Task: estimate the DD-PBE0 on HSE06 geometries result for the Lu–Cu complex (Lu_Hf–Cuᵢ) in m-HfO₂ (charge +1, spin 1/2, about C1 symmetry, nucleus: Cu with 4 O at 1.90 to 1.92 Å and 2 Hf at 2.55 Å, part of the defect and with the most spin) (remark: transition-metal guests' couplings missed their lab check; the orbital term is left out, and may be large).
Answer: ⁶³Cu anisotropic hyperfine constant b (A∥ = a + 2b) -250 MHz

Task: estimate the RPBE//r2SCAN+rVV10 result for the reaction H2S(g) → SH* + H* (dissociative adsorption) at two atoms of one trimer (bare As and bare As) on clean GaAs(111)B-(2×2) surface (slab model with a 1.66 nm² lateral cell) (remark: not checked against measurements; other bonds change too).
Answer: E(product) − E(separated reactants) 1.46 eV